- Sc3Sb5Te12, 2D sheet: HSEsol (remark: doubtful: it includes the strain energy of another functional's geometry) energy of mixing from Sc2Te3 and Sb2Te3 as such sheets -11.18 meV/atom